DFT results

1. monoclinic Co2PtNi3 (space group C2/m), neutral V_Co defect (next to 6 Co and 6 Ni), periodic cell with 36 atoms: DFT-r2SCAN density of states within about 0.4 eV of the Fermi level 0.986 states/eV per atom, spin polarisation near the Fermi level -70.49 %, net spin moment of the cell 36.21 μB, largest spin moment on one atom 2.015 μB
2. rhombohedral RhPd3As8 (space group R-3), Au_Pd defect, 1 of 6 replaced: DFT-HSE06 density of states within about 0.4 eV of the Fermi level 0.209 states/eV per atom